Simulation summary

Crystal & Space group & System & Theory & Remark & Result \\
\hline
HfO2 (hafnium(IV) oxide) & Pca2_1, No. 29 & N–N defect pair (N_O–N_O), charge +1, spin 1/2, on the O site with 3 Hf at a mean 2.10 Å and the O site with 3 Hf at a mean 2.10 Å, about C1 symmetry, nucleus: O with 4 Hf at 2.10 to 2.31 Å, 2.52 Å from the atom with the most spin & r²SCAN on HSE06 geometries & the electron may be partly the host's own & ¹⁷O C_Q -1.52 MHz; spin density integrated over the atom's Voronoi cell 0.008 electrons \\
α-aluminum(III) oxide & R-3c, No. 167 & Si–O defect pair (Si_Al–O_i), charge 0, spin 1/2, about C1 symmetry, nucleus: O with 3 Al at 1.85 to 2.16 Å and 2 O at 1.89 to 2.08 Å, part of the defect and with the most spin & r²SCAN on HSE06 geometries & this charge is never the stable one & ¹⁷O C_Q -6.98 MHz; spin density integrated over the atom's Voronoi cell 0.476 electrons \\
HfZrO4 (hafnium zirconate) & Pc, No. 7 & Ti–Y defect pair (Ti_Hf–Y_Zr), polar orthorhombic phase, Hf and Zr in alternate (001) planes, charge 0, spin 1/2, about C1 symmetry, nucleus: O with 1 Ti at 2.03 Å, 1 Hf at 2.11 Å, 1 O at 2.23 Å and 1 Y at 2.38 Å, with the most spin & r²SCAN on HSE06 geometries & a lower, rearranged state exists & ¹⁷O C_Q -6.90 MHz; spin density integrated over the atom's Voronoi cell 0.469 electrons \\
m-zirconium(IV) oxide & - & Cl–Ta defect pair (Cl_O–Ta_Zr), charge -1, spin 1/2, on the O site with 3 Zr at a mean 2.09 Å, about C1 symmetry, nucleus: O with 2 Zr at 2.06 to 2.13 Å and 1 Ta at 2.09 Å, 2.09 Å from the atom with the most spin & r²SCAN on HSE06 geometries & this charge is never the stable one; the sign means little, as η is near 1 & ¹⁷O C_Q -1.47 MHz \\